DFT results

We ran r²SCAN+SOC on a Pb-for-Ge substitution (site 3 of 3) in Sr4SiGe3 [Pmm2] (sublattice concentration 1/12) and found that its mean density of states in a window of roughly ±0.4 eV centred on EF is 0.356 states/eV per atom.
When the MnNi2Ga3 (101) surface [P4/mmm] (10.5 Å thick film) is calculated with r²SCAN, the average distance from each atom to its closest neighbor is 2.476 Å, the extent of the slab's atomic coordinates along the surface normal is 9.784 Å and the minimum interatomic distance is 2.363 Å.
We ran LDA on the FeIr5 (010) surface [Cm] (5.4 Å thick film) and found that its electron work function is 4.74 eV.
When the Fe2Ir3 (10-11) surface [R-3m] (4.6 Å thick film) is calculated with r²SCAN, the mean density of states in a window of roughly ±0.2 eV centred on EF is 1.035 states/eV per atom, the spin polarization P close to the Fermi level is -5.95 % and the maximum site-projected spin moment is 3.328 μB.